| Compound | Space group | Case | Functional | Net magnetic moment [μB/atom] |
|---|---|---|---|---|
| cubic Cs2RuCl6(1 1 0) slab | Fm-3m, no. 225 | film thickness 3.6 Å | HSE | 0.2 |